Task: estimate the r2SCAN+D3(BJ) result for a two-dimensional structure of Sn2GeS2Se4.
Answer: electron affinity 5.4 eV

Q: What does sX-LDA give for the (101) surface plane of Sr3Al2O6 [I4/mmm] (11.0 Å film)?
A: The electron affinity is 2.1 eV.

Task: estimate the DFT (PBEsol) result for the (010) surface of KBa2BiO5 [Immm] (12.9 Å film).
Answer: electron affinity 3.9 eV

Task: estimate the r2SCAN+rVV10 result for a sheet of SiS2.
Answer: electron affinity 5.0 eV

Q: What does DFT (PBEsol) give for the (010) surface plane of ordered RbCl0.8I0.2 [C2/m] (9.4 Å film)?
A: The electron affinity is 1.5 eV.

Task: estimate the r2SCAN+rVV10 result for the (010) surface of Pb3SeTe2 [C2/c] (20.2 Å film).
Answer: electron affinity 4.0 eV

Task: estimate the DFT (r2SCAN) result for the (010) surface of CdSiN2 [Pna21] (6.7 Å film).
Answer: electron affinity 4.0 eV

Task: estimate the DFT (PBEsol) result for the (110) surface plane of SrPtO3 [Cmcm] (12.2 Å film).
Answer: electron affinity 4.3 eV

Q: What does DFT (r2SCAN) give for the (11-20) surface of MgHgTe2 [P3m1] (4.6 Å film)?
A: The electron affinity is 3.3 eV.

Task: estimate the HSE12s result for the (11-20) surface plane of BeZn2Se2Te [P3m1] (4.0 Å film).
Answer: electron affinity 2.8 eV

Task: estimate the mTASK result for the (100) surface plane of BaSe2S [P-421m] (3.5 Å film).
Answer: electron affinity 2.3 eV

Task: estimate the HSE12+SOC result for the (001) surface of SrCa2Te3 [Immm] (6.8 Å film).
Answer: electron affinity 2.9 eV

Q: What does DFT (r2SCAN) give for the (11-20) surface plane of HgBi2 [P-3m1] (9.0 Å film)?
A: The electron affinity is 3.6 eV.

Q: What does HISS+SOC give for the (001) surface plane of Ba3Si2As4 [C2/c] (9.7 Å film)?
A: The electron affinity is 2.7 eV.

Q: What does TM give for a two-dimensional structure of ScAgP2Se6?
A: The electron affinity is 4.0 eV.

Q: What does HSE12s give for the (11-20) surface plane of RbAuTe [P63/mmc] (4.7 Å film)?
A: The electron affinity is 2.0 eV.

Q: What does DFT (PBEsol) give for a sheet of Li2TeI6?
A: The electron affinity is 4.2 eV.

Q: What does DFT (PBEsol) give for the (100) surface plane of Ba2CoB2O6 [C2/m] (12.5 Å film) (remark: not the ground state)?
A: The electron affinity is 2.7 eV.

Task: estimate the r2SCAN+D3(BJ) result for the (010) surface plane of double perovskite La2ZnIrO6 (11.5 Å film).
Answer: electron affinity 4.6 eV

Task: estimate the hybrid DFT (HSE06) result for the (11-20) surface plane of BaTiSe3 [P3m1] (4.5 Å film).
Answer: electron affinity 3.0 eV

Task: estimate the DFT-LDA result for the (110) surface plane of m-HfO2 (7.2 Å film).
Answer: electron affinity 2.5 eV
Measurements on HfO2 (phase not stated) find an electron affinity of 2.7 eV.

Task: estimate the r2SCAN+rVV10 result for the (100) surface plane of MgTiO3 [P-1] (10.0 Å film).
Answer: electron affinity 1.8 eV

Q: What does DFT-LDA give for a sheet of PbCdI4 [C2/m] (2 layers)?
A: The electron affinity is 4.3 eV.

Q: What does r2SCAN+SOC give for the (11-20) surface plane of FrRuF6 [R-3m] (4.1 Å film)?
A: The electron affinity is 5.8 eV.

Q: What does DFT (r2SCAN) give for the (11-20) surface plane of KN3 [R-3m] (10.3 Å film)?
A: The electron affinity is 0.5 eV.

Q: What does rev-vdW-DF2 give for the (010) surface plane of ordered Ga0.5Al0.5N [Cm] (6.3 Å film)?
A: The electron affinity is 3.7 eV.

Q: What does v2-sregTM give for a two-dimensional structure of AsP [P3m1] (2 layers) (remark: doubtful)?
A: The electron affinity is 4.7 eV.

Q: What does HSE12s give for the (010) surface of GaAlAsSb [Pmc21] (14.4 Å film)?
A: The electron affinity is 4.1 eV.

Q: What does DFT (r2SCAN) give for the (10-10) surface plane of Al2O3 [P63/mmc] (7.8 Å film)?
A: The electron affinity is 3.1 eV.
In experiments on Al2O3 (phase not stated), the electron affinity is 1.92 eV.

Task: estimate the HSEsol result for the (001) surface plane of Cs2Hg3Ge2S8 [P-1] (8.5 Å film).
Answer: electron affinity 3.4 eV

Q: What does hybrid DFT (HSE06) give for a two-dimensional structure of ordered Hf0.75Ti0.25S1.25Se0.75?
A: The electron affinity is 5.2 eV.

Q: What does HSE03 give for the (110) surface of WAlO4 [C2/m] (14.5 Å film)?
A: The electron affinity is 4.3 eV.